According to MACE-MPA-0 (machine-learned potential), Ru2PbSrO6 (space group Amm2) has a G_Hill of 50.67 GPa and a VRH-averaged elastic modulus E of 133.7 GPa.

According to PET-OMAD-S (machine-learned potential), Pt3SnS4 (space group Pmmm) has a bulk modulus of 89 GPa.

According to DFT-PBE, indium trihydride (space group R-3c) (on the lattice of RuH3) has a density of states within about 0.4 eV of the Fermi energy of 0.050 states/eV per atom.

At the DFT-PBEsol level, Ga2Al4As3Sb3 (space group Cm) (+2.25% shear strain between [100] and [010]) shows a theoretical E_gap of 0.36 eV.

At the revTPSS level, Sn2NiPdAg4 (space group Pm) (-2% biaxial strain in the (001) plane) shows a density of states within about 0.2 eV of the Fermi energy of 0.401 states/eV per atom.

According to PET-OMAD-S (machine-learned potential), Ga5P2Bi3 (space group Imm2) has a lowest optical-branch frequency at the BZ center (negative for an imaginary mode) of 28.19 cm-1.

According to DFT-PBEsol, Ti2CaBaO6 (space group Fm-3m) (+2.4% biaxial strain in the (001) plane, other dimensions held) (remark: doubtful) has a harmonic mean of the directional hole effective masses of 1.155 m0.

According to DFT-PBE, ZnSiN2 (space group R3m) has a harmonic mean of the directional hole effective masses of 0.527 m0, a G_Hill of 89.93 GPa, a VRH-averaged elastic modulus E of 228.9 GPa, a stiffness matrix element C11 of 313.3 GPa and a stiffness matrix element C12 of 109.9 GPa.

At the Stillinger-Weber (force field) level, ZnHg2S2Se (space group Cm) shows a volume per atom of 24.2 Å³/atom.

At the PW91 level, Cs2TeSe2 (space group Cmc21) (-0.8% uniaxial strain along [010]) shows a m_e* of 0.52 m0.

At the PBE+D3(BJ) level, ZrSnTe4 (space group P-3m1) shows a density ρ of 6.670 g/cm3, a mean NN distance of 2.923 Å, a length of lattice vector a of 3.999 Å, a cell parameter along the c axis of 12.95 Å and a Te-site bond length averaged over the 3 nearest neighbours of 2.923 Å.

At the CHGNet 0.3.0 (machine-learned potential) level, SnSi7 (space group Amm2) (-2% biaxial strain in the (001) plane) shows a lowest optical-branch frequency at the BZ center (negative for an imaginary mode) of 43.71 cm-1.

According to PBE+D3(BJ), Si11GeN16 (space group P1) (+2% uniaxial strain along [001]) has a theoretical E_gap of 4.33 eV.

According to DFT-r2SCAN, Ti2ZrNbSi8 (space group Amm2) has a volume per atom of 15.0 Å³/atom.

According to PET-OMat-S (machine-learned potential), Sn3Hf3N8 (space group R-3m) has a formation energy of -0.68 eV/atom.

At the PBE+U level, MoRe3O12 (space group P4/mmm) shows a density of states within about 0.4 eV of the Fermi energy of 0.197 states/eV per atom.

At the DFT-PBEsol level, Pb4HgPt (space group I422) shows a density of states within about 0.2 eV of the Fermi energy of 0.389 states/eV per atom.

At the SevenNet-l3i5 (machine-learned potential) level, AlIn3Cu4O8 (space group C2/m) shows a formation energy of -1.34 eV/atom.

According to DFT-PBEsol, SnAs2Te4 (space group I-4m2) has a density of states within about 0.2 eV of the Fermi energy of 0.586 states/eV per atom.

According to optB88-vdW, a sheet of HfZrS4 (+1% uniaxial strain in its plane, at right angles to a shortest lattice vector) has a harmonic mean of the directional hole effective masses of 0.257 m0, a strain energy of 0.964 meV/atom and a 2D uniaxial stress σ (positive in tension) of 0.803 N/m.

At the WC level, fcc aluminum shows a density of states within about 0.2 eV of the Fermi energy of 0.396 states/eV per atom and an average Fermi velocity of 15.09 10⁵ m/s.

According to SevenNet-0+D3(BJ) (machine-learned potential), NbTaLiKO6 (space group R3) has a formation energy of -2.60 eV/atom.

At the DFT-PBEsol level, HgPbSSe (space group P6_3mc) shows a harmonic mean of the directional hole effective masses of 1.542 m0.

According to DFT-PBEsol, In3ScB2N6 (space group Cm) has a volume per atom of 11.6 Å³/atom.